First-principles data

When the reaction O-Si(nPr)Cl2* + H2O + H2O → O-Si(nPr)Cl(OH)* + HCl + H2O (co-reactant's ligand exchange; following O-H* + Si(nPr)Cl3 → O-Si(nPr)Cl2* + HCl; the grafted Si is bonded to one O of the surface) on α-cristobalite SiO2(101) with 4.9 single silanols per nm² (1.63 nm² cell) is calculated with HSE06-D3(BJ)//r2SCAN+rVV10 (remark: not checked against measurements), the adsorption energy of both molecules together, before reaction, negative if bound is -1.15 eV, the energy of the separated products relative to the separated reactants is -0.16 eV, the reaction energy at the most stable site found, from separated reactants to separated products is -0.27 eV, the energy of the adsorbed products relative to the separated reactants, before desorption is -0.99 eV and the energy cost of releasing both volatile products from the surface into the gas phase is 0.83 eV.